According to DFT-r2SCAN, Er6Zn23 (Fm-3m) (remark: metallic, and in good metals electrons carry most of the heat) has a B/G ratio of 1.77, a speed of sound (longitudinal) of 4.25 km/s, a transverse acoustic velocity of 2.41 km/s, a mean sound velocity vm of 2.68 km/s, a Debye temperature θD of 312 K and a glass limit of κ_lat of 0.77 W/(m·K).